Mg₂HgZnTe₄ in Pm
functional: r2SCAN
direction-averaged hole mass mh (harmonic mean): 0.218 m0

Mg₂Cd₂ZnTe₅ in Imm2
functional: AK13
me*: 0.27 m0

Pt₆ZnSb in P4/mmm, (001) plane strained biaxially by +2.4%
functional: r2SCAN
unit cell dimension a: 4.063 angstrom
unit-cell parameter c: 7.713 angstrom
crystal density: 17.70 g/cm^3
mean nearest-neighbour distance: 2.777 angstrom
shortest Zn nearest-neighbour distance: 2.753 angstrom
distance from Zn to its farthest first-shell neighbor: 2.873 angstrom

BaLaNiBiO₆ in Cm
functional: M08-SO
remark: doubtful
computed energy band gap: 2.7 eV